Calculated properties

Q: What does DFT (r2SCAN) give for copper (Fm-3m, #225) (under uniaxial tension along [111], all other stress components relaxed) (remark: past the first instability in r2SCAN)?
A: The min. Cu-Cu distance at max. stress (neighbors defined at zero strain) is 2.45 Å and the max. Cu-Cu interatomic distance at max. stress (zero-strain neighbor list) is 2.90 Å.